First-principles data

| Crystal | System | Functional | Remark | H_rel (298 K, separated reactants as zero) [kJ mol⁻¹] |
|---|---|---|---|---|
| reactant complex of the gas-phase reaction Ru(acac)2(CO) + SiH3OH → RuH(OSiH3)(acac)2(CO) | singlet; second reactant: a molecular model of a lone silanol, in its smallest model; surface modeled: silica; acac: acetylacetonate | r²SCAN-D4//ωB97X-D3(BJ) | not checked against measurements | -106.8 |
| reactant complex of the gas-phase oxidative addition Ru(CH3)Cp(CO) + HI → RuH(CH3)CpI(CO) | singlet state | PW6B95-D3(BJ)//ωB97X-D3(BJ) | not checked against measurements | -71.2 |
| reactant complex of the gas-phase abstraction Ru(C2H5)Cp(CO)2 + H → Ru(CH3CH)Cp(CO)2 + H2 | multiplicity = 2 | r²SCAN-D4//ωB97X-D3(BJ) | not checked against measurements | -1.5 |
| entrance-channel complex of the gas-phase C₆H₅NH₂ + c-(OSiH₂OSiH₂OSiH₂OSiH₂) → C₆H₅NHSiH₂OSiH₂OSiH₂OSiH₂OH reaction | singlet; second reactant: a molecular model of a siloxane ring of four Si; surface modeled: silica | PBE0-D3(BJ)//ωB97X-D3(BJ) | not checked against measurements | -29.4 |
| the product complex of the gas-phase ligand exchange WF6 + Al(CH3)3 → W(CH3)F5 + Al(CH3)2F | singlet | r²SCAN-D4//ωB97X-D3(BJ) | not checked against measurements | -136.1 |
| reactant complex (RC) of the oxidative addition MoBr₄(g) + Si₂H₆(g) → Mo(SiH₃)₂Br₄(g) | triplet state | PW6B95-D3(BJ)//ωB97X-D3(BJ) | not checked against measurements | -16.8 |
| product complex (PC) for SiCl(CH₃)₃ + N₂H₄ → Si(CH₃)₃(NHNH₂) + HCl (protolysis, gas phase) | singlet state | ωB97M-V//ωB97X-D3(BJ) | not checked against measurements | 19.9 |
| the product complex of the gas-phase ligand exchange Ga(CH3)3 + AlI3 → Ga(CH3)2I + Al(CH3)I2 | singlet | ωB97M-V//ωB97X-D3(BJ) | not checked against measurements | -132.2 |
| pre-reaction complex of the gas-phase protolysis TiF₄ + N₂H₄ → Ti(NH₂NH)F₃ + HF | singlet state | r²SCAN-D4//ωB97X-D3(BJ) | not checked against measurements | -82.4 |
| exit-channel complex of the gas-phase TiBr₄ + H → TiBr₃ + HBr abstraction | multiplicity = 2 | PBE0-D3(BJ)//ωB97X-D3(BJ) | not checked against measurements | -93.7 |
| product complex of the gas-phase reaction Hf(CH3)2Cp2 + SiH(OSiH3)3 → HfH(CH3)2Cp + Si(OSiH3)3(cyclo[CHCHCHCHCH]) | singlet; second reactant: a molecular model of a hydride; surface modeled: silica | r²SCAN-D4//ωB97X-D3(BJ) | not checked against measurements | 111.0 |
| gas-phase IrF₆ + SiH₂Cl₂ ligand-exchange product complex before dissociation into IrHF₅ and SiHCl₂F | quartet electronic state | PBE0-D3(BJ)//ωB97X-D3(BJ) | not checked against measurements; strong spin-orbit coupling is left out | -155.9 |
| the reactant complex of the gas-phase ligand exchange MoF6 + AlI3 → MoF5I + AlFI2 | singlet | r²SCAN-D4//ωB97X-D3(BJ) | not checked against measurements | -43.4 |
| reactant-side complex on the gas-phase pathway from Al(CH₃)₃ + SiH(OSiH₃)₃ to Al(Si(OSiH₃)₃)(CH₃)₂ + CH₄ | singlet; second reactant: a molecular model of a hydride; surface modeled: silica | PBE0-D3(BJ)//ωB97X-D3(BJ) | not checked against measurements | -58.4 |
| gas-phase MoO₂F₂ + AlI₃ ligand-exchange product complex before dissociation into MoO₂FI and AlFI₂ | singlet state | r²SCAN-D4//ωB97X-D3(BJ) | not checked against measurements | -141.8 |
| product complex of the gas-phase ligand exchange Ti(N(CH3)2)4 + Si2H6 → TiH(N(CH3)2)3 + CH3N(CH3)SiH2SiH3 | singlet state | ωB97M-V//ωB97X-D3(BJ) | not checked against measurements | 21.4 |